DFT results

(110)-oriented Si with a HfO2/SiO2 stack on top, Si dangling bond (backed by three Si, a centre of the Pb family) with added F near the interface, depth 0.6 Å in the Si, lower (110) face against SiO2, interface 4 by HSE06 (remark: one site in one model; the site was built around H, so may be tight; a lower structure may be missing; not checked against measurements) -> fluorine binding energy (positive when bound, relative to the free atom) for a charge-conserving reaction at q = 0 5.63 eV, F binding energy with respect to the isolated atom, Fermi energy at the valence-band edge of Si (positive if binding is favourable) 5.63 eV, binding energy E_b with respect to a free F atom (E_F at Si mid-gap, E_b > 0 if bound) 5.63 eV, binding energy relative to an isolated F atom with the Fermi level at the Si conduction band minimum (positive = bound) 5.39 eV
Ge dangling bond backed by Si_2Ge, with added F, in the interface region of SiO2 on a strain-relaxed Si0.5Ge0.5(001) substrate, distance from interface 1 into the Si0.5Ge0.5: 0.9 Å by HSE06 (remark: one site in one model; the site was built around H, so may be tight; a lower structure may be missing; not checked against measurements) -> fluorine binding energy (positive when bound, relative to the free atom) for a charge-conserving reaction at q = 0 4.85 eV, energy released on binding a free F atom when E_F lies at the top of the Si0.5Ge0.5 valence band 4.85 eV, binding energy with respect to free atomic fluorine for a mid-gap Fermi level in Si0.5Ge0.5 (positive means favourable) 4.68 eV, energy released on binding a free F atom with the Fermi level at the bottom of the Si0.5Ge0.5 conduction band 4.22 eV
•N≡Ga3 dangling bond with an added F, near the interface of SiO2 on polar-face Al0.25Ga0.75N, depth 1.1 Å in the Al0.25Ga0.75N, N-polar (000-1) face against SiO2, interface 2 by HISS (remark: one site in one model; the site was built around H, so may be tight; a lower structure may be missing; not checked against measurements) -> fluorine binding energy (positive when bound, relative to the free atom) for a charge-conserving reaction at q = 0 1.82 eV, binding energy with respect to free atomic fluorine for a mid-gap Fermi level in Al0.25Ga0.75N (positive means favourable) 1.82 eV
aluminum on the indium site with added fluorine near the interface of a-HfO2 on a-In2O3, 0.3 Å into the a-In2O3 from interface 1 by HISS (remark: one site in one model; its depth differs with its charge; not checked against measurements) -> fluorine binding energy (positive when bound, relative to the free atom) for a charge-conserving reaction at q = 0 1.88 eV
V_O+F near the SiO2-on-Si(001) interface (model 2), 0.8 Å on the silicon side of interface no. 1 by HISS (remark: one site in one model; the passivant doesn't stay bonded at the defect; not checked against measurements) -> fluorine binding energy (positive when bound, relative to the free atom) for a charge-conserving reaction at q = 0 3.88 eV
regular As-As bond with an added F atom near the Al2O3/As-terminated GaAs(001) interface, 1.0 Å inside the GaAs from interface 1, where its top As-terminated (001) surface meets Al2O3 by HISS (remark: one site in one model; the passivant doesn't stay bonded at the defect; the defect moves or rebonds away from this site; includes a wider rearrangement of the stack; not checked against measurements) -> fluorine binding energy (positive when bound, relative to the free atom) for a charge-conserving reaction at q = -1 6.37 eV, energy released on binding a free F atom when E_F lies at the top of the GaAs valence band 4.67 eV, binding energy with respect to free atomic fluorine for a mid-gap Fermi level in GaAs (positive means favourable) 5.48 eV, energy released on binding a free F atom with the Fermi level at the bottom of the GaAs conduction band 6.29 eV
O vacancy with added F near the amorphous La2O3/amorphous SiO2 interface, 0.5 Å into the a-La2O3 from interface 1 by HISS (remark: one site in one model; not checked against measurements) -> fluorine binding energy (positive when bound, relative to the free atom) for a charge-conserving reaction at q = +1 6.96 eV, binding energy E_b referenced to an isolated F atom, positive for a bound state, for the Fermi level at the middle of the amorphous La2O3 band gap 6.92 eV
N on O's site with added F near the interface of amorphous SiO2 on amorphous InGaZnO4 (model 2), 3.5 Å into the a-InGaZnO4 from interface 1 by HSE06 (remark: one site in one model; the defect moves or rebonds away from this site; an unsure charge correction; includes a wider rearrangement of the stack; not checked against measurements) -> fluorine binding energy (positive when bound, relative to the free atom) for a charge-conserving reaction at q = +6 4.44 eV, E_bind of F (isolated-atom reference, positive = stable against loss of the atom), E_F at the amorphous InGaZnO4 VBM 2.60 eV